solid Cr(C10H14O)(CO)3 (C10H14O has SMILES CCOCCc1ccccc1), molecular crystal, space group P21/c, 4 formula units per primitive cell
functional: rev-vdW-DF2
remark: this method missed its lab check on differences between like compounds
zero-point energy difference (gas − solid): -4.3 kJ/mol

monolayer of HfSe<sub>2</sub> atop a polar Al<sub>2</sub>Se<sub>3</sub> monolayer isostructural with α-In<sub>2</sub>Se<sub>3</sub>, 1×1 on 1×1 cells, the polar layer strained to fit, as the polar layer's dipole switches from away from HfSe2 to toward it
functional: HSE06-D3(BJ) on r2SCAN+rVV10 geometries
remark: not checked against measurements
area-normalized energy change: 0.94 meV/Å²
electrostatic potential step change, top minus bottom vacuum: 3.891 V